Simulation summary

Formula & Case & Functional & Remark & Result \\
\hline
gadolinium- and cerium-doped Pca2_1 ZrO$_{2}$ with the two dopants on 6.25% and 3.12% of the cation sites respectively and 1.56% of the O sites vacant for charge compensation & fully relaxed (zero stress), one Zr$_{29}$Gd$_{2}$CeO$_{63}$ SQS realization, single ferroelectric domain, Voigt axes 1 ∥ long lattice vector and 3 ∥ P counted from fluorite & DFT-HSE06 & not checked against measurements & elastic constant C44 79 GPa; elastic constant C55 67 GPa; elastic constant C66 101 GPa \\
gaseous ZrF2(OH)2 & name: difluorodihydroxozirconium & ωB97X-D3(BJ) & - & Hirshfeld charge on the Zr atom 0.96 e; Hirshfeld charge on each F atom -0.29 e; Hirshfeld charge on each hydroxo ligand -0.19 e \\